Computed values

Formula & Space group & Theory & Shear modulus [GPa] & Young's modulus [GPa] \\
\hline
Ag11V4O16 & P-1 & r²SCAN & 15 & 41 \\
rhombohedral Sb$_2$TeSe$_2$ & R3m & r²SCAN+rVV10 & 21 & 52 \\
tetragonal CdNi$_4$O$_5$ (cadmium nickel oxide) & P4/nmm & r²SCAN+U & 81 & 210 \\
triclinic Mn$_{17}$O$_{32}$As$_6$ & P$\bar{1}$ & r²SCAN+U & 51 & 134 \\
rhombohedral TlNbF$_6$ (thallium niobium fluoride) & R$\bar{3}$ & r²SCAN+rVV10 & 12 & 30 \\
orthorhombic V$_5$W$_4$S (vanadium tungsten sulfide) & Cmcm & r²SCAN & 96 & 253 \\
orthorhombic CsLiHfTe$_3$ (cesium lithium hafnium telluride) & Cmcm & r²SCAN+rVV10 & 19 & 46 \\
orthorhombic NbO$_5$As & Pnma & r²SCAN & 34 & 82 \\
rhombohedral LiB (lithium boride) & R$\bar{3}$m & r²SCAN+D4 & 39 & 87 \\
RhTi23O48 & Cm & r²SCAN+U & 67 & 180 \\
rhombohedral Mg$_{10}$Sb$_2$Te$_7$ & R$\bar{3}$m & r²SCAN+rVV10 & 24 & 61 \\
monoclinic Ba$_2$Bi$_2$O$_5$ (barium bismuth oxide) & P2$_1$/c & r²SCAN+rVV10 & 27 & 69 \\